Computed values

1. cyclo[CH(O)CHCHCHCHCH](ad) → C6H6(ad) + O(ad) on molybdenum (110): rev-vdW-DF2 (remark: this method missed its lab check) intrinsic activation energy of the surface step, from the adsorbed reactant 0.19 eV